beta-Ga2O3, Au_Ga center, 6-coordinate Ga site, mean Ga–O bond length 2.00 Å, spin-only moments 1 μB (charge +1) and 0 μB (charge 0) / HSE06 (remark: the host also self-traps holes; such barriers missed their lab check, and real ones can be far lower) / Marcus capture barrier (hole capture at charge 0): 0.15 eV
diamond cubic Si in Fd-3m, #227, Ni_i-N_Si, total magnetic moment 0 μB for q = +1 and 1 μB for q = 0, metastable configuration at q = 0 / HISS (remark: a lower electronic state was found; other motions may carry the capture; such barriers missed their lab check, and real ones can be far lower) / Marcus capture barrier (electron capture at charge +1): 0.18 eV
HfO2 in Pca21, C on O's site, on the O site with 4 Hf neighbours at a mean 2.18 Å, net spin 0 μB at charge +6 and 1 μB at charge +5, in a metastable form at charge +6 / DD-r²SCAN (remark: it has rearranged away from the named sites; one charge is never the lowest (negative U); an unsure charge correction; other motions may carry the capture; a lower structure may be missing; such barriers missed their lab check, and real ones can be far lower) / Marcus capture barrier (electron capture at charge +6): 0.68 eV
4H-SiC in P63mc, #186, Mg_Si-Be_Si, hh configuration (hexagonal Si site + hexagonal Si site), total magnetic moment 2 μB for q = 0 and 1 μB for q = -1, metastable configuration for q = -1 / HSE06 (remark: the spin is unsure; the carrier changes its orbital on the way; such barriers missed their lab check, and real ones can be far lower) / Marcus capture barrier (hole capture at charge -1): 0.13 eV
wurtzite GaN in P63mc, #186, V_Ga-Ca_Ga, N↑ − N↓ equivalent to 2 μB at q = +2 and 1 μB at q = +1 / r2SCAN (remark: the same atoms are lower as another defect; one charge would lose its carrier to a band; from an extrapolated curve; such barriers missed their lab check, and real ones can be far lower) / Marcus capture barrier (hole capture at charge +1): 0.18 eV
quartz (SiO2) in P3221, #154, H_i-C_Si, total magnetic moment 0 μB for q = +1 and 1 μB for q = 0, metastable configuration at q = +1 / HISS (remark: it has rearranged away from the named sites; one charge is never the lowest (negative U); other motions may carry the capture; one vibration describes it poorly; such barriers missed their lab check, and real ones can be far lower) / Marcus capture barrier (electron capture at charge +1): 0.08 eV